DFT results

At the r2SCAN + transition-state theory with a kT/h prefactor level, an O vacancy near the interface of amorphous HfO2 on amorphous InGaZnO4 (1.0 Å into the amorphous InGaZnO4 from interface 1, total charge +1, reaction: H in the O vacancy → the vacancy + H on a nearby anion) (remark: one path at one site in one model; may include a change elsewhere in the stack; the products have a lower arrangement; not checked against measurements) shows a log10 of the zero-point-corrected reverse rate per second (at 125 °C) of 4.9 and a log10 of the zero-point-corrected reverse rate per second (at 400 °C) of 8.4. According to HSE06-D3(BJ)//r2SCAN+rVV10 with a CCSD(T) cluster correction, the etch step (*Si)3SiH + I(g) → (*Si)3Si• + HI(g) (I• taking H) on Si(111) with a single hydrogen atom chemisorbed on each first-layer silicon atom (lateral cell size: 1.15 nm²) (remark: this method missed its lab check on barriers; semilocal DFT tends to lower or remove radicals' barriers; the saddle may be that of another motion) has an activation barrier (from the adsorbed state) of 0.25 eV and an overall barrier (largest rise from any state to a later one, desorption included) of 0.45 eV. At the B2GP-PLYP-D3(BJ)//ωB97X-D3(BJ) level, the gas-phase dissociative ionization e⁻ + Mg(NH2)(NEt2) → Mg(NEt2)⁺ (rearranged) + NH2 + 2 e⁻ (remark: not checked against measurements) shows a thermochemical threshold energy at 0 K of 10.16 eV. At the hybrid DFT (HSE06) level, substitutional As on the Sc site in cubic scandium sesquioxide (space group Ia-3) (Wyckoff 8a site, 6-fold coordinated by O, mean neighbour distance 2.12 Å) (remark: the host's gap may be too narrow) shows a transition level above valence band (+2/0) of 3.01 eV and a transition level below conduction band (+2/0) of 2.71 eV. At the r2SCAN+rVV10 level, the etch step *CuI + *I → CuI2(g) (the Cu is an adatom, and takes I from the terrace) on Cu(111) with 1.1 I per nm² on its terrace (0.88 nm² cell) (remark: not checked against measurements) shows a reaction energy (to the adsorbed products, before desorption) of -0.17 eV. According to PBE0-D3(BJ)//ωB97X-D3(BJ), the dissociation of an isolated NiO(OH) molecule into Ni(OH) and O⁻ upon capture of a free electron (remark: not checked against measurements) has a thermochemical threshold energy at 0 K of 2.48 eV. According to RPBE//rev-vdW-DF2, the reaction AlH(iPr-amd)* → Al(iPr-amd)* + H* on Al/Co-terminated CoAl(110) (iPr-amd: N,N'-diisopropylacetamidinate) (remark: this method puts whole depositions too far uphill) has a reaction energy (each species adsorbed separately) of -0.04 eV. According to transition-state theory on optB88-vdW//r2SCAN+rVV10, Ge2H6 adsorbed on adsorbate-free Ge(100) with p(2×2) dimer buckling (A = 1.28 nm², P = 10 Pa) (remark: not checked against measurements) has a log10 of the equilibrium fractional coverage by the intact molecule, ignoring reactions (250 °C) of -6.8. At the r2SCAN+rVV10 level, a top Al atom (originally bonded to 5 F) carrying 1 H (the surface has 1 F fewer) on (11-20)-oriented α-AlF<sub>3</sub> (in-plane supercell area: 1.39 nm2) shows a Bader charge of the Al atom of 2.54 e, an outward displacement of the Al atom of 0.08 Å, a length of the Al atom's shortest bond to the surface of 1.79 Å and a number of the Al atom's remaining bonds to the surface of 4. According to one-shot HSE06 on r2SCAN+rVV10 orbitals and geometries, a freestanding (100) film of orthorhombic TiO<sub>2</sub> (brookite, space group Pbca) with a thickness of 6 cation layers (indexed in a 9.2 × 5.4 × 5.1 Å basis, double-sided H<sub>2</sub>O adsorption, 3 per side per 28 Å² cell) (remark: not checked against measurements; these methods wrongly put other TiO2 phases below rutile) has an energy relative to the bulk rutile (P42/mnm) phase and free H2O at 0 K of -161.7 meV per cation and an energy of the crystal that it was cut from relative to the bulk rutile (P42/mnm) phase of -42.7 meV per cation. At the LAK with a full core hole on r2SCAN geometries level, an O atom (neighbours Ga at 1.88 Å (which has 4 O), In at 2.12 Å (5 O), In at 2.18 Å (5 O); 2.89 Å from the defect) at an O vacancy (charge +2; the missing O was bonded to 3 In; nearest metals In at 2.3 Å, In at 2.4 Å, In at 3.0 Å, Ga at 3.5 Å and In at 3.6 Å) in InGaZnO<sub>4</sub> in a low-density amorphous state at 5.53 g/cm³ (broadened by 1 eV, energy scale aligned to the experimental peak of ZnO) (remark: such values missed their lab check; a learned potential made the glass; includes a lasting rearrangement of the glass) shows an onset of the O K-edge absorption (where the cross-section reaches 0.25 Mb) of 531.09 eV, a centroid of the O K-edge absorption (over 528 to 548 eV) of 538.12 eV, a peak energy of the O K-edge absorption (1st of 2 peaks) of 532.7 eV and a peak energy of the O K-edge absorption (2nd of 2 peaks) of 538.3 eV. At the ωB97M-V/SMD//B3LYP-D4 level, the first transition state in the aqueous cleavage of the Si-O bond of Si(CH3)(OH)2-OSiH3 (a cluster model of a low-k organosilicate) by HF2⁻ (3 further explicit waters, etchant at 1 mol/L, associative path; at this point: Si-F forms and H transfer) shows a Si-O Wiberg bond order (bond to the leaving group) of 0.61, an intrinsic atomic orbital charge on the central Si of 1.80 e, an intrinsic atomic orbital charge on the leaving O of -1.04 e and a Si-F Wiberg bond order (forming bond) of 0.23.